Computed values

Task: estimate the DFT-r2SCAN result for Y2TiAl3 (space group R-3m).
Answer: elastic modulus c11 162 GPa, elastic modulus c12 36.8 GPa, elastic modulus c13 41.6 GPa, elastic modulus c33 176 GPa, elastic modulus c44 64.0 GPa and elastic modulus c14 5.8 GPa

Q: What does r2SCAN+rVV10 give for Sn4Se3S (space group Pm)?
A: The elastic modulus c46 is 0.0 GPa.